Calculated properties

a-MgAl2O4, one H2 molecule, at one cell's bottleneck, in a ring of 3 Al, 1 Mg and 4 O atoms, centred 1.68 Å from the nearest atom of the undisturbed glass, closest contact H to Al 1.89 Å, at the transition state
functional: r2SCAN+rVV10
remark: a learned potential made the glass
Bader charge of the molecule: -0.07 e
bond length in the molecule: 0.740 Å
largest displacement of an atom of the glass: 0.36 Å
strain energy of the glass: 0.49 eV

single Fe adatom on clean MgO(100)
functional: r2SCAN+rVV10
distance to the nearest O atom (at its lowest site): 1.89 Å
height above the clean surface's outermost atom (at its lowest site): 2.00 Å
Bader charge (at its lowest site): -0.08 e
magnitude of its Hirshfeld spin moment (at its lowest site): 3.86 μB

isolated Mo_ad on Ti(0001) (biaxial tension, ε = 3%)
functional: DFT-PBEsol
remark: functionals disagree on its spin
energy change on exchange with a surface atom: -0.904 eV

O vacancy near the Al2O3/As-terminated GaAs(001) interface, 1.8 Å into the amorphous Al2O3 from interface 1, the upper As-terminated (001) face of GaAs against Al2O3, at a site bonded to 3 Al
functional: HISS
remark: one site in one model; the same calculation in HSE06 missed its lab check
effective correlation energy U (charge -1): -0.01 eV

Si dangling bond (backed by two Si and one O) with added H near the interface of Al-doped HfO2/SiO2 on Si(001), 0.6 Å into the Si from interface 1, the upper (001) face of Si against SiO2
functional: hybrid DFT (HSE06)
remark: one site in one model
net spin moment (charge state 0): 0.00 μB

clean Ge(001)-2×1, reaction SnH4(g) → SnH3* + H* (dissociative adsorption) at the two atoms of one dimer (bare Ge and bare Ge), 2.56 nm² cell
functional: rev-vdW-DF2//r2SCAN+rVV10
remark: r2SCAN+rVV10 missed its lab check on barriers; a barrierless path may exist
activation barrier (from the adsorbed state): 0.24 eV
transition-state energy (relative to the separated reactants): -0.17 eV
reverse barrier: 1.37 eV

aqueous Y(OH)F(H2O)-OY(OH)2(H2O) + OH⁻ reaction (Y–O cleavage, Y2O3 cluster model), 3 further explicit waters, etchant at 1 mol/L, hydrolysis
functional: LC-ωPBE-D3(BJ)/SMD//B3LYP-D4
remark: this method missed its lab check; the change with temperature is unreliable; the metal has fewer neighbors than in many solids, so may react far more easily than its film; the metal may hold too few waters; ωB97M-V's barriers on metals are below measured ones; forms with a further bridge, which can be much lower, were left out
log10 of the Eyring rate per bond in s⁻¹ (80 °C, 1 mol/L of etchant): 8.0

α-cristobalite SiO2(101) slab with 4.9 single Si–OH groups per square nanometer of surface, reaction Sn-O-H* + AlMe3 → Sn-O-AlMe2* + CH4 (next cycle's ligand exchange; following O-H* + SnCl4 → O-SnCl3* + HCl and then O-SnCl3* + H2O → O-SnCl2(OH)* + HCl and then O-SnCl2(OH)* + H2O → O-SnCl(OH)2* + HCl and then O-SnCl(OH)2* + H2O → O-Sn(OH)3* + HCl; the grafted Sn is bonded to one O and one OH of the surface), 1.63 nm² cell
functional: HSE06-D3(BJ)//r2SCAN+rVV10
remark: the starting surface has a lower form
lowest unoccupied level of the slab (after the step, with any gaseous product gone, relative to vacuum): -2.70 eV

the aqueous half-reaction [Ru(HO2)2(H2O)4]²⁺ + e⁻ ⇌ [Ru(HO2)2(H2O)4]⁺, ligand, in any protonation state: peroxide
functional: ωB97M-V/SMD//B3LYP-D4 with no outer waters and a literature proton hydration energy
remark: this method missed its lab check; the method's mean absolute error on like measurements is 0.49 V; a ligand is largely a radical, so the oxidation state is only formal
standard reduction potential vs SHE: 1.73 V

Cl-terminated (-111) surface of monoclinic HfO2 with 9.2 Cl atoms per nm², reaction Hf(SCH3)2* + Cl* + CH3SH(g) → Hf(SCH3)3* + HCl(g) at a top Hf atom (originally bonded to 4 O and 3 Cl), 1.31 nm² cell
functional: rev-vdW-DF2//r2SCAN+rVV10
remark: not checked against measurements; includes the strain of a crowded layer; may include a rearrangement of the surface
reaction energy of the ligand's uptake: 0.35 eV

Y2O3(111) (bixbyite, hydroxylated, 3.1 bridging OH/nm²), loss peak (mostly the O-H stretch of OH bonded to three Y) in the infrared difference spectrum (after less before, reacting groups only, field normal to the surface, 20 cm-1 line width) of the step O-H* + MoO2Cl2 → O-MoO2Cl* + HCl, 1.9 nm² cell
functional: r2SCAN+rVV10
remark: such values missed their lab check in r2SCAN+rVV10; the product may have lower forms
harmonic wavenumber: 3805 cm-1

Rh [Fm-3m], palladium atoms randomly occupying rhodium lattice sites, 25.0 per 100 lattice sites
functional: r2SCAN on PBEsol geometries
rough share of the projected density of states at the Fermi level (on Rh): 79 %
rough share of the projected density of states at the Fermi level (on Pd): 21 %

hydroxyl-covered hexagonal La2O3(0001) bearing 10.0 OH groups per square nanometer, surface O atom (bonded to 2 La, and to Ta of the adsorbate; 0.2 Å below the adsorbate-free surface's top heavy atom) beside the adsorbed product of the step O-Ta(NtBu)(NEt2)2* + H2O → O-Ta(NtBu)(NEt2)(OH)* + HNEt2 (earlier: Ta(NtBu)(NEt2)3 binds at O-H and loses NEt2 as HNEt2), coverage 0.83 per nm²
functional: r2SCAN ΔSCF on r2SCAN+rVV10 geometries
remark: its lab check passed, but had no case like this; one of several forms of this termination; the surface is metastable, as it has a lower form; the substrate's O line converged slowly; the product may have lower forms; a little less sure, as it converged slowly
core-level O 1s binding-energy shift (relative to the substrate's own line): 0.94 eV
final-state (screening) part of the O 1s shift (relative to the substrate's own line): 0.26 eV

WSe2 (N = 6) in the AbA–CaC–BcB–CaC–AbA–BcB stacking order, sites lettered from the bottom, anions in capitals
functional: r2SCAN+rVV10
remark: not checked against measurements
share of the valence band maximum on layer 6 from the bottom: 14 %
conduction band minimum relative to the vacuum above (at 0.56 of the way from Γ to K): -3.930 eV
share of the conduction band minimum on layer 1 from the bottom: 5 %
share of the conduction band minimum on layer 2 from the bottom: 21 %
share of the conduction band minimum on layer 3 from the bottom: 39 %
share of the conduction band minimum on layer 4 from the bottom: 25 %

clean (-111) face of ZrO2 in the monoclinic phase, Cl atom (bonded to Mo, and to Zr of the surface; Cl-Mo 2.59 Å, Cl-surface Zr 2.68 Å) of intact adsorbed MoOCl4, coverage 0.75 per nm²
functional: HSE06 ΔSCF on r2SCAN+rVV10 geometries
remark: not checked against measurements; partly dissociated, with a bond stretched by over 18%
core-level Cl 2p3/2 binding-energy shift (relative to Cl bonded to Mo in gaseous MoOCl4): -2.21 eV

decomposition of surface-bound CH3OH to surface-bound CH2OH and H on Ru(10-15) with 5.9 coadsorbed C2H5 per nm², 1.35 nm² cell
functional: harmonic transition-state theory on RPBE//rev-vdW-DF2
remark: the layer has a lower arrangement that the search missed; the barrier may be too high, as the path starts above the reactants' lowest state; the layer rearranges into a higher form than its reference, and a lower one may exist; the search may have missed a lower arrangement of the layer
log10 of the reaction probability per collision from the gas (300 °C, if the layer doesn't block it): -22.6